First-principles data

At the r2SCAN+rVV10 level, Cu(100) grown on CsHgF3(100) (remark: this method failed a lab check: work of separation) shows a work of separation of 1.91 J/m².
At the r2SCAN+rVV10 level, Pbca HfO2(010) on Cmc21 Si2N2O(110) shows a work of separation of 3.03 J/m², a shortest distance across of 1.65 Å and an interface dipole of -0.349 eV.
At the r2SCAN+rVV10 level, GaSe(0001) [P63/mmc] grown on SrZn2As2(0001) shows a work of separation of 0.295 J/m², a shortest distance across of 3.06 Å and an interface dipole of -0.299 eV.
At the r2SCAN+rVV10 level, BaO(100) grown on ZnGeAs2(100) shows a work of separation of 1.08 J/m², a shortest distance across of 1.84 Å and an interface dipole of -2.59 eV.
According to r2SCAN+rVV10, bilayer Au2S (remark: this method failed a lab check: work of separation) has a work of separation of 0.360 J/m².
According to r2SCAN+rVV10, Li(100) grown on CuMnAs(001) has a work of separation of 2.14 J/m², a shortest distance across of 2.55 Å and a contact potential of -1.61 eV.
At the r2SCAN+rVV10 level, cubic CdSe(110) grown on TiS2(0001) shows a work of separation of 0.235 J/m², a shortest distance across of 3.16 Å and an interface dipole of -0.199 eV.
According to r2SCAN+rVV10, Nb2O5(100) grown on Rb2S(111) has a work of separation of 0.356 J/m², a shortest distance across of 2.96 Å and an interface dipole of 2.05 eV.
According to r2SCAN+rVV10, Im-3m Ta(100) on P4/ncc Sr3SiO5(101) (remark: this method failed a lab check: work of separation) has a work of separation of 1.69 J/m².
At the r2SCAN+rVV10 level, Al(111) grown on Bi2O3(10-1), coincidence cell 3 (remark: this method failed a lab check: work of separation) shows a work of separation of 0.582 J/m².
According to r2SCAN+rVV10, Fm-3m AgCl(111) on P-3m1 MgBr2(0001) has a work of separation of 0.223 J/m², a shortest distance across of 3.47 Å and an interface dipole of 0.448 eV.
According to r2SCAN+rVV10, Sn(100) grown on Ir3Si4(100) has a work of separation of 1.94 J/m², a shortest distance across of 2.73 Å and a contact potential of -0.683 eV.
At the r2SCAN+rVV10 level, GdTaO4(001) grown on CuBSe2(101) shows a work of separation of 0.766 J/m², a shortest distance across of 1.40 Å and an interface dipole of -0.934 eV.
According to r2SCAN+rVV10, F-43m ZnS(110) on P63mc AlN(11-20) has a work of separation of 1.03 J/m², a shortest distance across of 1.95 Å and an interface dipole of 0.638 eV.
At the r2SCAN+rVV10 level, ScS(100) grown on Ba3SiO5(001) (remark: this method failed a lab check: work of separation) shows a work of separation of 0.968 J/m².
At the r2SCAN+rVV10 level, InAs(110) grown on cubic GaN(110) shows a work of separation of 1.29 J/m², a shortest distance across of 2.23 Å and an interface dipole of -0.0769 eV.